HSE06 on r²SCAN geometries run on In-Ga-Zn oxide (amorphous, 10:1:1 metal atomic ratio), O atom (bonded to 3 In; 3.23 Å from the defect) at an O vacancy holding one H (charge -1; as H on metal; the missing O was bonded to 3 In; nearest metals In at 2.1 Å, In at 2.2 Å, In at 2.3 Å, In at 2.6 Å and In at 3.6 Å) (remark: such values missed their lab check; a learned potential made the glass; it may ionize in a larger cell; metals trap two of the electrons, and in HSE06 such forms are almost never as stable as charge +1) finished: ¹⁷O NMR quadrupolar coupling parameter C_Q = 3.94 MHz
DFT-r2SCAN run on In-Ga-Zn oxide (amorphous, 4:1:1 metal atomic ratio), O atom (bonded to 4 In; 3.27 Å from the defect) at an O vacancy holding one H (charge +1; as H on metal; the missing O was bonded to 2 In and 1 Ga; nearest metals In at 2.0 Å, In at 2.2 Å, Ga at 2.9 Å, In at 3.3 Å and In at 3.9 Å) (remark: such values missed their lab check; a learned potential made the glass; includes a lasting rearrangement of the glass) finished: ¹⁷O NMR quadrupolar coupling parameter C_Q = 2.63 MHz, EFG tensor asymmetry = 0.58
HSE06 on r²SCAN geometries run on am-InGaZnO₄, O atom (bonded to 1 In, 1 Ga and 1 Zn; 3.01 Å from the defect) at an O vacancy holding one H (charge -1; as H on metal; the missing O was bonded to 2 In and 1 Ga; nearest metals In at 1.9 Å, In at 2.5 Å, Ga at 3.1 Å, Ga at 3.7 Å and Ga at 3.8 Å) (remark: such values missed their lab check; a learned potential made the glass; it may ionize in a larger cell; metals trap two of the electrons, and in HSE06 such forms are almost never as stable as charge +1) finished: ¹⁷O NMR quadrupolar coupling parameter C_Q = 5.34 MHz
HSE06 on r²SCAN geometries run on In-Ga-Zn oxide (amorphous, 2:1:1 metal atomic ratio), O atom (bonded to 3 In; 2.70 Å from the defect) at interstitial H (charge -1; as H on metal; nearest metals In at 1.7 Å, In at 2.1 Å, Zn at 2.5 Å, In at 3.2 Å and In at 3.4 Å) (remark: such values missed their lab check; a learned potential made the glass; usually not the lowest form at this charge; includes a lasting rearrangement of the glass) finished: ¹⁷O NMR quadrupolar coupling parameter C_Q = 4.96 MHz
HSE06 on r²SCAN geometries run on In-Ga-Zn oxide (amorphous, 2:1:3 metal atomic ratio), O atom (bonded to 1 In and 2 Zn; to 2 In and 2 Zn without the defect; 2.75 Å from the defect) at interstitial H (charge -1; as a hydroxyl; nearest metals Zn at 2.5 Å, Zn at 2.5 Å, Zn at 2.6 Å, In at 2.7 Å and In at 2.7 Å) (remark: such values missed their lab check; a learned potential made the glass; metals trap two of the electrons, and in HSE06 such forms are almost never as stable as charge +1; includes a lasting rearrangement of the glass) finished: ¹⁷O NMR quadrupolar coupling parameter C_Q = 4.33 MHz
LAK on r²SCAN geometries run on In-Ga-Zn oxide (amorphous, 1:3:2 metal atomic ratio), O atom (bonded to 1 In, 1 Ga and 1 Zn; 2.94 Å from the defect) at an O vacancy holding two H (charge +2; as one H on metal and a hydroxyl; the missing O was bonded to 2 In, 1 Ga and 1 Zn; nearest metals Ga at 1.7 Å, In at 2.2 Å, Zn at 2.6 Å, In at 2.7 Å and Ga at 3.7 Å) (remark: such values missed their lab check; a learned potential made the glass) finished: ¹⁷O NMR quadrupolar coupling parameter C_Q = 4.38 MHz
DFT-r2SCAN run on In-Ga-Zn oxide (amorphous, 5:1:3 metal atomic ratio), O atom (bonded to 4 In; 2.70 Å from the defect) at interstitial H (charge -1; as H on metal; nearest metals In at 1.8 Å, In at 2.1 Å, Zn at 2.3 Å, In at 3.2 Å and In at 3.3 Å) (remark: such values missed their lab check; a learned potential made the glass; usually not the lowest form at this charge; includes a lasting rearrangement of the glass) finished: ¹⁷O NMR quadrupolar coupling parameter C_Q = 3.12 MHz, EFG tensor asymmetry = 0.76
DFT-r2SCAN run on a-In-Zn-O (cation ratio In:Zn = 1:3), O atom (bonded to 1 In and 3 Zn; 3.11 Å from the defect) at interstitial H (charge -1; as a hydroxyl; nearest metals In at 2.4 Å, Zn at 2.5 Å, Zn at 2.6 Å, Zn at 2.8 Å and Zn at 2.9 Å) (remark: such values missed their lab check; a learned potential made the glass; it may ionize in a larger cell; metals trap two of the electrons, and in HSE06 such forms are almost never as stable as charge +1; includes a lasting rearrangement of the glass) finished: ¹⁷O NMR quadrupolar coupling parameter C_Q = -1.72 MHz, EFG tensor asymmetry = 0.57
HSE06 on r²SCAN geometries run on In-Ga-Zn oxide (amorphous, 2:2:1 metal atomic ratio), O atom (bonded to 1 In and 2 Ga; 2.82 Å from the defect) at interstitial H (charge -1; as a hydroxyl; nearest metals Ga at 2.3 Å, In at 2.6 Å, In at 2.7 Å, Ga at 2.7 Å and In at 2.9 Å) (remark: such values missed their lab check; a learned potential made the glass; the structure isn't a minimum in HSE06; metals trap two of the electrons, and in HSE06 such forms are almost never as stable as charge +1) finished: ¹⁷O NMR quadrupolar coupling parameter C_Q = 5.23 MHz
HSE06 on r²SCAN geometries run on In-Ga-Zn oxide (amorphous, 3:2:1 metal atomic ratio), O atom (bonded to 2 In and 1 Zn; 2.58 Å from the defect) at interstitial H (charge +1; as a hydroxyl; nearest metals In at 2.6 Å, Ga at 2.6 Å, In at 2.8 Å, In at 3.1 Å and In at 3.1 Å) (remark: such values missed their lab check; a learned potential made the glass; includes a lasting rearrangement of the glass) finished: ¹⁷O NMR quadrupolar coupling parameter C_Q = 5.91 MHz
DFT-r2SCAN run on a-In-Zn-O (cation ratio In:Zn = 1:1), O atom (bonded to 3 In and 1 Zn; 3.94 Å from the defect) at interstitial H (charge +1; as a hydroxyl; nearest metals Zn at 2.5 Å, Zn at 2.5 Å, In at 2.8 Å, In at 2.9 Å and In at 3.1 Å) (remark: such values missed their lab check; a learned potential made the glass; the sign means little, as η is near 1) finished: ¹⁷O NMR quadrupolar coupling parameter C_Q = -2.51 MHz, EFG tensor asymmetry = 0.94
DFT-r2SCAN run on am-Ga₂O₃, O atom (bonded to 3 Ga at 1.84 to 1.91 Å) (the lower in coupling of 2 such), defect-free, melt-quenched sample 1 (remark: such values missed their lab check; a learned potential made the glass) finished: ¹⁷O NMR quadrupolar coupling parameter C_Q = 4.57 MHz, EFG tensor asymmetry = 0.71
LAK on r²SCAN geometries run on In-Ga-Zn oxide (amorphous, 1:1:2 metal atomic ratio), O atom (bonded to 1 In, 1 Ga and 1 Zn; 3.39 Å from the defect) at interstitial H (charge +1; as a hydroxyl; nearest metals In at 2.5 Å, In at 2.6 Å, Zn at 2.7 Å, In at 2.8 Å and Zn at 2.8 Å) (remark: such values missed their lab check; a learned potential made the glass) finished: ¹⁷O NMR quadrupolar coupling parameter C_Q = 3.80 MHz
DFT-r2SCAN run on a-Ga-Zn-O (cation ratio Ga:Zn = 1:2), O atom (bonded to 2 Ga and 1 Zn at 1.81 to 1.99 Å) (the higher in coupling of 2 such), defect-free, melt-quenched sample 1 (remark: such values missed their lab check; a learned potential made the glass) finished: ¹⁷O NMR quadrupolar coupling parameter C_Q = 5.22 MHz, EFG tensor asymmetry = 0.80
DFT-r2SCAN run on In-Ga-Zn oxide (amorphous, 5:1:6 metal atomic ratio), O atom (bonded to 2 In and 2 Zn; 3.02 Å from the defect) at an O vacancy (charge +2; the missing O was bonded to 3 In and 1 Zn; nearest metals In at 2.4 Å, In at 2.5 Å, Zn at 2.7 Å, In at 2.9 Å and Zn at 3.1 Å) (remark: such values missed their lab check; a learned potential made the glass) finished: ¹⁷O NMR quadrupolar coupling parameter C_Q = -2.83 MHz, EFG tensor asymmetry = 0.76
LAK on r²SCAN geometries run on In-Ga-Zn oxide (amorphous, 3:1:1 metal atomic ratio), O atom (bonded to 2 In, 1 Ga and 1 Zn at 1.87 to 2.33 Å), defect-free, melt-quenched sample 1 (remark: such values missed their lab check; a learned potential made the glass) finished: ¹⁷O NMR quadrupolar coupling parameter C_Q = 3.73 MHz